Simulation summary

- tetragonal La2AlGaO6 (P4/mmm, #123), superlattice with 2/2 periodicity: DFT (PBEsol) formation energy -3.07 eV per atom
- ZrSSe, two-dimensional structure: r2SCAN+rVV10 calculated lowest direct band-gap energy E_dir 1.588 eV